1. Co2Ir(11-20) (space group P-6m2), film 3.9 angstroms in thickness: hybrid DFT (HSE06) (remark: not the ground state; doubtful: the run may have ended in a false, metastable or unconverged electronic or spin state) net magnetic moment μ 1.49 μB per atom
2. Ba5O14V5 (space group P-3m1): AM05 DOS within ~0.4 eV of E_F 0.380 states/eV per atom, spin polarisation of the electronic states near the Fermi level 40.96 %, highest spin moment of any atom 1.716 Bohr magnetons
3. PtS6SeTe (space group Cm): rev-vdW-DF2 (remark: doubtful: it relaxed to a cell whose proportions differ from the given one's by over 8%) atomic volume 21.9 Å³/atom
4. C5V2Zr3 (space group C2/m), neutral Vac_C defect (next to 1 V and 5 Zr), 30-atom supercell, referenced to the pure elements: hybrid DFT (HSE06) (remark: doubtful: it includes the strain energy of another functional's geometry) defect formation energy 0.18 eV
5. Mg2SeTe(110) (space group P4/mmm), film 17.1 angstroms in thickness: DFT (LDA) (remark: doubtful: it includes the strain energy of another functional's geometry) surface energy σ 0.33 J/m2
6. GeNb2Ni2Si (space group Pmc21): DFT (r2SCAN) atomic volume 13.8 Å³/atom
7. Co2PtSi2, (100) film, about 13 Å thick, orientation given in the ordered crystal's axes, with iridium in place of the outermost cobalt: HISS DOS within ~0.2 eV of E_F 0.408 states/eV per atom
8. BaCu2Si2Sr(11-20) (space group P-3m1), film 4.1 angstroms in thickness: DFT (PBEsol) electron work function 3.03 eV